Calculated properties

According to DFT-PBEsol, the (100) face of InBiGaAlSb4 in #82 (6.4 Å film) has an IP of 4.80 eV.
According to DFT (r2SCAN), an isolated sheet of MgPb3O4 in #107 (2 layers) (remark: doubtful) has an IP of 4.58 eV.
According to DFT-PBEsol, the (010) surface of Cd2SnO4 in Pbam (10.0 Å film) has an IP of 5.99 eV.
At the DFT (LDA) level, the (010) face of γ-AlH3 (7.4 Å film) shows an IP of 6.93 eV.